DFT results

PBEsol on r2SCAN geometries predicts that Re$_{Mo}$ in Mo$_{2}$C (Pbcn, No. 60) (chemical potentials bounded by the elemental phases or spontaneous vacancy formation, competing compounds not considered) (remark: not checked against measurements) has a solution energy of Re under Mo-rich conditions, relative to bulk Re of 0.55 eV and a solution energy of Re under C-rich conditions, relative to bulk Re of 0.24 eV.
optB86b-vdW on r2SCAN geometries predicts that Ag$_{W}$ in W (Pm$\bar{3}$n, No. 223) (lowest-energy inequivalent site) (remark: not checked against measurements) has an Ag defect formation energy (reference: elemental bulk Ag) of 2.04 eV.